Computed values

Q: What does ωB97M-V with measured sublimation enthalpies give for the reaction MoOCl4(g) + 4 Zn(C2H5)2(g) → Mo(s) + 4 Zn(C2H5)Cl(g) + 7/2 C2H4(g) + CO(g) + 3 H2(g) (remark: this method missed its lab check)?
A: The heat of reaction at 298 K (ΔH) is -1.19 eV.

Task: estimate the HSE06 result for Fe on Si's site in alpha-quartz SiO2 [P3221] (charge -1, spin 5/2, about C2 symmetry, nucleus: O with 1 Si at 1.58 Å and 1 Fe at 1.83 Å, 1.83 Å from the atom with the most spin, mean of 2 alike).
Answer: spin-up minus spin-down p occupation in the atom's PAW sphere 0.122 electrons

Q: What does r2SCAN ΔSCF give for an O atom (neighbours Ga at 1.93 Å (which has 4 O), Ga at 1.96 Å (4 O), Zn at 2.14 Å (4 O), In at 2.41 Å (5 O); 3.15 Å from the defect) at an O vacancy holding two H (charge 0; as two H on metals; the missing O was bonded to 2 In and 2 Zn; nearest metals Zn at 2.1 Å, In at 2.2 Å, Zn at 2.6 Å, In at 3.2 Å and Ga at 3.4 Å) in low-density a-InGaZnO4 model with ρ = 5.24 g·cm⁻³ (remark: not checked against measurements; a learned potential made the glass; includes a lasting rearrangement of the glass)?
A: The O 1s binding energy relative to the average for oxygen in the defect-free film is 0.82 eV.

Task: estimate the r2SCAN+rVV10//rev-vdW-DF2 result for the reaction Ru(tmm)(CO)2* → Ru(tmm)(CO)* + CO* on Ru(10-15) (tmm: trimethylenemethane) (remark: this method puts whole depositions too far uphill).
Answer: energy of reaction with all species adsorbed separately -0.38 eV

Q: What does r2SCAN+rVV10 give for a (0001) slab in vacuum with 3 cation layers cleaved from bulk wurtzite ZnO (space group P6_3mc) (bare, faces named by its polarization as cut) (remark: not checked against measurements; the film left that phase as it relaxed, and what it became depends on the search)?
A: The excess normal force per unit width per face along the 3.23 Å cell edge (positive in tension) is -5.52 N/m, the half the slab's total excess 2D stress perpendicular to the 3.23 Å lattice vector (tensile positive) is -5.52 N/m and the magnitude of the excess shear stress per face along the 3.23 Å cell edge is 0.00 N/m.

Task: estimate the transition-state theory on HSE06-D3(BJ)//r2SCAN+rVV10 with a CCSD(T) cluster correction result for the reaction SiH3CH3(g) + H* → SiH2CH3* + H2(g) (exchange with a surface group; the molecule's Si atom gives one of its own H atoms to the leaving group, and takes the surface's) at a surface Si atom on hydrogen-terminated Si(110) surface (1.25 nm² cell) (remark: not checked against measurements; a lower path may exist).
Answer: base-10 logarithm of the forward reaction rate (s⁻¹ per vacant site) for the gaseous reactant at 1 Torr and 400 °C -14.7, base-10 logarithm of the forward reaction rate (s⁻¹ per vacant site) for the gaseous reactant at 1 Torr and 600 °C -10.3, base-10 logarithm of the forward reaction rate (s⁻¹ per vacant site) for the gaseous reactant at 1 Torr and 800 °C -7.4, base-10 logarithm of the forward reaction rate (s⁻¹ per vacant site) for the gaseous reactant at 1 Torr and 1000 °C -5.5 and log10 surface reaction rate constant (s⁻¹, from the adsorbed state, 400 °C) -6.6

Q: What does HSE06 on r2SCAN+rVV10 geometries give for a freestanding HfO2 membrane with (010) faces and 6 cation layers, derived from the polar oIII polymorph (Pca2_1) (polar axis c, with 1 × (3 O replaced by 2 N) on each face per 26 Å² cell) (remark: not checked against measurements; the k-mesh can miss a band edge)?
A: The bulk-referenced electron affinity (average of the two surfaces) is 2.11 eV.